hybrid DFT (HSE06) gives the •Si≡N3 defect near the interface of Si3N4 on polar-face GaN (1.0 Å into the amorphous Si3N4 from interface 2, the N face, (000-1), of GaN against Si3N4, total charge 0, reaction: Si• + HF → Si-F + H) (remark: one path at one site in one model; not checked against measurements) a reaction energy from separated reactants to separated products of -0.65 eV.